| formula | space group | system | theory | result |
|---|---|---|---|---|
| ruthenium monosilicide (RuSi) | Pm$\bar{3}$m | relaxed [100] tensile loading at a fixed hydrostatic pressure of 4 GPa, with the pressurized crystal as the stress and strain reference | r2SCAN | true tensile stress (at 1% tensile strain) 4.85 GPa; true tensile stress (at 2.5% tensile strain) 11.5 GPa; true tensile stress (at 5% tensile strain) 21.4 GPa; true tensile stress (at 7.5% tensile strain) 27.7 GPa |
| indium phosphide (InP) | F$\bar{4}$3m | ordered alloy with Mn substituting for 1 of 8 In atoms, neutral In$_7$MnP$_8$ supercell, space group F$\bar{4}$3m, uniaxial tension along [111], all other stress components relaxed | r2SCAN | true tensile stress (at 1% tensile strain) 0.97 GPa; true tensile stress (at 2.5% tensile strain) 2.39 GPa; true tensile stress (at 5% tensile strain) 4.71 GPa; true tensile stress (at 7.5% tensile strain) 6.99 GPa; true tensile stress (at 10% tensile strain) 9.18 GPa; true tensile stress (at 12.5% tensile strain) 11.1 GPa |